DFT results

At the DFT-r2SCAN level, Ge on Hf's site near the interface of amorphous HfO2 on amorphous SiO2 (0.1 Å into the amorphous HfO2 from interface 2, at a site bonded to 7 O) (remark: one site in one model; a metastable level in HSE06; the same calculation in HSE06 missed its lab check) shows a transition level above valence band of amorphous HfO2 (0/-1) of 2.70 eV.

According to HISS, V_O near the a-HfO2/a-Al2O3 interface (1.9 Å from interface 1 in a-HfO2, coordinated by 3 Hf) (remark: one site in one model; the defect moves or rebonds away from this site; a lower structure may be missing; the same calculation in HSE06 missed its lab check) has a transition level above valence band of amorphous HfO2 (+2/-2) of 5.26 eV.